According to r2SCAN+rVV10, hydroxylated m-HfO2(001) [7.6 bridging OH nm⁻², 7.6 OH nm⁻² → F] (cell area 1.05 nm²) (remark: from a provisional projection) has an average Hf-O back-bond ICOHP before surface modification (bonds that stay intact, surface Hf that receives 2 added F) of -4.59 eV and a bond-averaged ICOHP for intact back bonds from surface Hf with 2 added F to neighboring O, after modification of -5.00 eV.